Task: estimate the r2SCAN meta-GGA result for a Zn atom (bonded to 4 O; 2.97 Å from the defect) at interstitial H (charge +1; as a hydroxyl; nearest metals Zn at 2.3 Å, Zn at 2.4 Å, Zn at 2.6 Å, In at 2.8 Å and Zn at 3.0 Å) in amorphous 5:1:3 indium-gallium-zinc oxide (remark: such values missed their lab check; a learned potential made the glass).
Answer: ⁶⁷Zn quadrupole coupling constant (C_Q) 25.9 MHz and asymmetry η_Q of the quadrupole coupling tensor 0.76

Task: estimate the LAK on r²SCAN geometries result for a Zn atom (bonded to 3 O; to 4 O without the defect; 1.70 Å from the defect) at an O vacancy with one H 2.3 Å away (charge -1; as H on metal; the missing O was bonded to 1 Ga and 3 Zn; the metals nearest to the vacant site are Ga at 1.5 Å, Zn at 1.7 Å, Zn at 1.7 Å, Zn at 2.6 Å and In at 3.4 Å) in amorphous In-Ga-Zn oxide (In:Ga:Zn = 1:3:6) (remark: such values missed their lab check; a learned potential made the glass; metals trap two of the electrons, and in HSE06 such forms are almost never as stable as charge +1).
Answer: ⁶⁷Zn quadrupole coupling constant (C_Q) 13.3 MHz

Q: What does r2SCAN meta-GGA give for a Zn atom (bonded to 4 O; 2.51 Å from the defect) at an O vacancy holding one H (charge +1; as H on metal; the missing O was bonded to 1 In and 3 Zn; nearest metals Zn at 1.8 Å, In at 2.1 Å, Zn at 2.5 Å, Zn at 2.6 Å and Zn at 2.9 Å) in amorphous In-Zn-O with In:Zn = 1:3 (remark: such values missed their lab check; a learned potential made the glass; the sign means little, as η is near 1)?
A: The ⁶⁷Zn quadrupole coupling constant (C_Q) is 26.6 MHz and the asymmetry η_Q of the quadrupole coupling tensor is 0.96.

Q: What does r2SCAN meta-GGA give for a Zn atom (bonded to 4 O; 3.49 Å from the defect) at an O vacancy holding one H (charge -1; as H on metal; the missing O was bonded to 4 Zn; nearest metals Zn at 1.6 Å, Zn at 1.8 Å, Zn at 1.8 Å, Zn at 2.5 Å and Zn at 3.4 Å) in amorphous Ga-Zn-O with Ga:Zn = 1:5 (remark: such values missed their lab check; a learned potential made the glass; metals trap two of the electrons, and in HSE06 such forms are almost never as stable as charge +1)?
A: The ⁶⁷Zn quadrupole coupling constant (C_Q) is -15.3 MHz and the asymmetry η_Q of the quadrupole coupling tensor is 0.71.

Q: What does HSE06 on r²SCAN geometries give for a Zn atom (bonded to 4 O; 2.88 Å from the defect) at an O vacancy holding one H (charge +1; as H on metal; the missing O was bonded to 1 Ga and 2 Zn; nearest metals Ga at 1.7 Å, Zn at 2.0 Å, Zn at 2.2 Å, Zn at 2.9 Å and Zn at 3.8 Å) in amorphous Ga-Zn oxide (Ga:Zn = 1:1) (remark: such values missed their lab check; a learned potential made the glass)?
A: The ⁶⁷Zn quadrupole coupling constant (C_Q) is 28.4 MHz.

Task: estimate the r2SCAN meta-GGA result for a Zn atom (bonded to 4 O; 2.93 Å from the defect) at interstitial H (charge -1; as H on metal; nearest metals Zn at 1.7 Å, In at 2.0 Å, Zn at 2.7 Å, In at 2.8 Å and Zn at 2.9 Å) in amorphous In-Zn-O with In:Zn = 1:2 (remark: such values missed their lab check; a learned potential made the glass; usually not the lowest form at this charge; includes a lasting rearrangement of the glass).
Answer: ⁶⁷Zn quadrupole coupling constant (C_Q) -20.7 MHz and asymmetry η_Q of the quadrupole coupling tensor 0.57

Task: estimate the LAK on r²SCAN geometries result for a Zn atom (bonded to 5 O at 1.96 to 2.47 Å) in amorphous 3:2:1 indium-gallium-zinc oxide (defect-free quenched configuration #4) (remark: such values missed their lab check; a learned potential made the glass).
Answer: ⁶⁷Zn quadrupole coupling constant (C_Q) 12.8 MHz

Q: What does LAK on r²SCAN geometries give for a Zn atom (bonded to 4 O; 3.74 Å from the defect) at an O vacancy (charge +2; the missing O was bonded to 1 In and 3 Zn; nearest metals Zn at 2.4 Å, Zn at 2.5 Å, Zn at 2.7 Å, Zn at 3.1 Å and In at 3.1 Å) in amorphous In-Zn-O with In:Zn = 1:5 (remark: such values missed their lab check; a learned potential made the glass; includes a lasting rearrangement of the glass)?
A: The ⁶⁷Zn quadrupole coupling constant (C_Q) is -18.2 MHz.

Task: estimate the LAK on r²SCAN geometries result for a Zn atom (bonded to 4 O; 3.63 Å from the defect) at an O vacancy holding two H (charge +2; as one H on metal and a hydroxyl; the missing O was bonded to 4 In; nearest metals In at 2.2 Å, In at 2.2 Å, In at 2.5 Å, Zn at 3.0 Å and In at 3.1 Å) in amorphous In-Ga-Zn oxide (In:Ga:Zn = 2:1:3) (remark: such values missed their lab check; a learned potential made the glass; includes a lasting rearrangement of the glass).
Answer: ⁶⁷Zn quadrupole coupling constant (C_Q) 16.2 MHz

Q: What does LAK on r²SCAN geometries give for a Zn atom (bonded to 4 O at 1.95 to 2.02 Å) in amorphous Ga-Zn-O with Ga:Zn = 5:1 (defect-free quenched configuration #6) (remark: such values missed their lab check; a learned potential made the glass)?
A: The ⁶⁷Zn quadrupole coupling constant (C_Q) is -9.8 MHz.

Task: estimate the LAK on r²SCAN geometries result for a Zn atom (bonded to 4 O; 3.99 Å from the defect) (the higher in coupling of 2 such) at interstitial H (charge -1; as H on metal; nearest metals Ga at 1.6 Å, In at 2.2 Å, Zn at 2.6 Å, Zn at 2.7 Å and Ga at 3.6 Å) in amorphous 1:1:2 indium-gallium-zinc oxide (remark: such values missed their lab check; a learned potential made the glass; usually not the lowest form at this charge; includes a lasting rearrangement of the glass; the sign means little, as η is near 1).
Answer: ⁶⁷Zn quadrupole coupling constant (C_Q) -15.7 MHz

Q: What does LAK on r²SCAN geometries give for a Zn atom (bonded to 4 O at 1.84 to 2.17 Å) in amorphous 3:1:1 indium-gallium-zinc oxide (defect-free quenched configuration #5) (remark: such values missed their lab check; a learned potential made the glass)?
A: The ⁶⁷Zn quadrupole coupling constant (C_Q) is -32.4 MHz.

Q: What does LAK on r²SCAN geometries give for a Zn atom (bonded to 4 O at 1.93 to 2.03 Å) (the lower in coupling of 2 such) in amorphous In-Ga-Zn oxide (In:Ga:Zn = 2:1:2) (defect-free, quenched sample 6) (remark: such values missed their lab check; a learned potential made the glass)?
A: The ⁶⁷Zn quadrupole coupling constant (C_Q) is -16.1 MHz.

Q: What does LAK on r²SCAN geometries give for a Zn atom (bonded to 4 O; 3.81 Å from the defect) at an O vacancy holding one H (charge +1; as H on metal; the missing O was bonded to 3 In; nearest metals In at 1.9 Å, In at 2.3 Å, In at 2.6 Å, Zn at 3.3 Å and Zn at 3.3 Å) in amorphous In-Zn-O with In:Zn = 1:1 (remark: such values missed their lab check; a learned potential made the glass; includes a lasting rearrangement of the glass)?
A: The ⁶⁷Zn quadrupole coupling constant (C_Q) is 35.7 MHz.

Task: estimate the LAK on r²SCAN geometries result for a Zn atom (bonded to 3 O; to 4 O without the defect; 2.61 Å from the defect) at an O vacancy (charge 0; the missing O was bonded to 3 In and 1 Zn; nearest metals In at 2.1 Å, In at 2.1 Å, Zn at 2.6 Å, In at 2.9 Å and Zn at 3.7 Å) in amorphous In-Ga-Zn oxide (In:Ga:Zn = 10:1:1) (remark: such values missed their lab check; a learned potential made the glass).
Answer: ⁶⁷Zn quadrupole coupling constant (C_Q) 49.9 MHz

Task: estimate the HSE06 on r²SCAN geometries result for a Zn atom (neighbours O at 1.94, 1.95 and 1.99 Å; H at 1.80 Å; nearest metal Zn at 2.92 Å; 1.8 Å from the defect) at an O vacancy holding one H (charge -1; as H on metal; the missing O was bonded to 2 In and 2 Zn; nearest metals Zn at 1.8 Å, In at 1.8 Å, Zn at 2.3 Å, In at 2.3 Å and Zn at 3.3 Å) in amorphous In-Zn oxide (In:Zn = 2:1) (remark: such values missed their lab check; a learned potential made the glass; the structure isn't a minimum in HSE06; it may ionize in a larger cell; metals trap two of the electrons, and in HSE06 such forms are almost never as stable as charge +1).
Answer: ⁶⁷Zn quadrupole coupling constant (C_Q) 31.5 MHz and asymmetry η_Q of the quadrupole coupling tensor 0.56

Task: estimate the r2SCAN meta-GGA result for a Zn atom (bonded to 4 O; 2.60 Å from the defect) at interstitial H (charge -1; as H on metal; nearest metals Ga at 1.6 Å, Zn at 2.6 Å, Ga at 2.8 Å, Zn at 2.9 Å and In at 3.0 Å) in amorphous In-Ga-Zn oxide (In:Ga:Zn = 1:2:1) (remark: such values missed their lab check; a learned potential made the glass; usually not the lowest form at this charge; includes a lasting rearrangement of the glass).
Answer: ⁶⁷Zn quadrupole coupling constant (C_Q) -13.8 MHz and asymmetry η_Q of the quadrupole coupling tensor 0.49

Q: What does r2SCAN meta-GGA give for a Zn atom (neighbours O at 1.95, 2.02, 2.03 and 2.04 Å; nearest metal Zn at 3.08 Å; 2.2 Å from the defect) at an O vacancy (charge +2; the missing O was bonded to 2 In and 1 Zn; nearest metals Zn at 2.2 Å, In at 2.6 Å, In at 2.6 Å, Zn at 2.9 Å and In at 3.1 Å) in amorphous 3:1:2 indium-gallium-zinc oxide (remark: such values missed their lab check; a learned potential made the glass)?
A: The ⁶⁷Zn quadrupole coupling constant (C_Q) is 14.1 MHz and the asymmetry η_Q of the quadrupole coupling tensor is 0.25.

Task: estimate the LAK on r²SCAN geometries result for a Zn atom (bonded to 4 O; 2.54 Å from the defect) at interstitial H (charge +1; as a hydroxyl; nearest metals Ga at 2.4 Å, Zn at 2.5 Å, Zn at 2.5 Å, Zn at 2.7 Å and Zn at 2.7 Å) in amorphous Ga-Zn oxide (Ga:Zn = 1:2) (remark: such values missed their lab check; a learned potential made the glass; includes a lasting rearrangement of the glass).
Answer: ⁶⁷Zn quadrupole coupling constant (C_Q) 30.6 MHz

Task: estimate the LAK on r²SCAN geometries result for a Zn atom (bonded to 5 O; 3.20 Å from the defect) at interstitial H (charge -1; as a hydroxyl; nearest metals Zn at 2.3 Å, Ga at 2.5 Å, In at 2.7 Å, In at 3.0 Å and Ga at 3.1 Å) in amorphous 2:3:1 indium-gallium-zinc oxide (remark: such values missed their lab check; a learned potential made the glass; it may ionize in a larger cell; metals trap two of the electrons, and in HSE06 such forms are almost never as stable as charge +1; includes a lasting rearrangement of the glass).
Answer: ⁶⁷Zn quadrupole coupling constant (C_Q) -9.8 MHz

Task: estimate the LAK on r²SCAN geometries result for a Zn atom (bonded to 4 O; 3.39 Å from the defect) at an O vacancy with one H 2.3 Å away (charge +1; as H on metal; the missing O was bonded to 1 In, 1 Ga and 2 Zn; the metals nearest to the vacant site are Ga at 2.0 Å, Zn at 2.2 Å, Zn at 2.4 Å, In at 3.0 Å and Ga at 3.1 Å) in amorphous InGaZnO4 (remark: such values missed their lab check; a learned potential made the glass; the sign means little, as η is near 1).
Answer: ⁶⁷Zn quadrupole coupling constant (C_Q) 28.1 MHz

Q: What does LAK on r²SCAN geometries give for a Zn atom (bonded to 4 O at 1.89 to 2.07 Å) in amorphous 1:1:4 indium-gallium-zinc oxide (defect-free quenched configuration #5) (remark: such values missed their lab check; a learned potential made the glass)?
A: The ⁶⁷Zn quadrupole coupling constant (C_Q) is -19.2 MHz.